First-principles data

1. LiMnAs in No. 129, element: Mn: PBEsol+U+V (U and V by linear response) largest moment of an atom by PBEsol+U+V 4.31 μB
2. tetragonal KCrF3, element: Cr: PBEsol+U+V (U and V by linear response) largest moment of an atom by PBEsol+U+V 3.09 μB
3. Li2AgFeF6 in R3, element: Fe: PBEsol+U+V (U and V by linear response) largest moment of an atom by PBEsol+U+V 3.96 μB